DFT results

Calculations on Zn_Al–H_i in alpha-aluminium oxide (charge -1, spin 1/2, about C3 symmetry, nucleus: Zn with 1 H at 1.77 Å and 6 O at 1.99 to 2.15 Å, part of the defect, 1.77 Å from the atom with the most spin) with r²SCAN on HSE06 geometries (remark: this charge is never the stable one; the isotropic part lacks core polarization) yield an a_iso(⁶⁷Zn) of -15.1 MHz and a ⁶⁷Zn dipolar hyperfine coupling T (A∥ = a_iso + 2T) of 6.62 MHz. Calculations on Bi_Si–Zn_Si in elemental silicon (charge 0, spin 1/2, about Cs symmetry, nucleus: Zn with 3 Si at 2.33 to 2.44 Å and 1 Bi at 2.66 Å, part of the defect, 2.44 Å from the atom with the most spin) with DD-PBE0 on HSE06 geometries (remark: probably depends on the cell's size; the isotropic part lacks core polarization) yield an a_iso(⁶⁷Zn) of -14.1 MHz and a ⁶⁷Zn dipolar hyperfine coupling T (A∥ = a_iso + 2T) of 8.65 MHz. Calculations on Zn_Ga–Zn_Ga in gallium(III) nitride (charge 0, spin 1, about Cs symmetry, nucleus: Zn with 4 N at 1.99 to 2.06 Å, part of the defect, 2.06 Å from the atom with the most spin, mean of 2 alike) with PBEsol on HSE06 geometries (remark: probably depends on the cell's size; the isotropic part lacks core polarization) yield an a_iso(⁶⁷Zn) of -12.3 MHz and a ⁶⁷Zn dipolar hyperfine coupling T (A∥ = a_iso + 2T) of 2.21 MHz. With PBEsol on HSE06 geometries, we obtain for a Mo_Zn center in zinc(II) oxide (charge +2, spin 1, about C3v symmetry, nucleus: Zn with 4 O at 1.96 to 2.03 Å, 3.45 Å from the atom with the most spin, mean of 3 alike) (remark: the isotropic part lacks core polarization) an a_iso(⁶⁷Zn) of 8.67 MHz and a ⁶⁷Zn dipolar hyperfine coupling T (A∥ = a_iso + 2T) of 0.31 MHz. With PBEsol on HSE06 geometries, we obtain for Hf_Ga–Zn_Ga in beta-gallia (charge +1, spin 1/2, on the Ga site with 4 O at a mean 1.84 Å and the Ga site with 6 O at a mean 2.00 Å, about C1 symmetry, nucleus: Zn with 4 O at 1.90 to 1.98 Å, part of the defect, 1.98 Å from the atom with the most spin) (remark: the isotropic part lacks core polarization) an a_iso(⁶⁷Zn) of -9.97 MHz and a ⁶⁷Zn dipolar hyperfine coupling T (A∥ = a_iso + 2T) of -2.08 MHz. Calculations on a Zn_La center in hexagonal lanthanum(III) oxide (charge -2, spin 1/2, about Cs symmetry, nucleus: Zn with 3 O at 2.13 to 2.14 Å, part of the defect and with the most spin) with r²SCAN on HSE06 geometries (remark: this charge is never the stable one; the isotropic part lacks core polarization) yield an a_iso(⁶⁷Zn) of 887 MHz and a ⁶⁷Zn dipolar hyperfine coupling T (A∥ = a_iso + 2T) of 9.36 MHz. Calculations on Li_Zn–Mg_Zn in indium gallium zinc oxide (P2/m) (Ga and Zn ordered in rows, charge 0, spin 1/2, about C1 symmetry, nucleus: Zn with 4 O at 1.97 to 2.03 Å, 2.03 Å from the atom with the most spin) with HSE06 (remark: the isotropic part lacks core polarization) yield an a_iso(⁶⁷Zn) of -13.9 MHz and a ⁶⁷Zn dipolar hyperfine coupling T (A∥ = a_iso + 2T) of -0.75 MHz.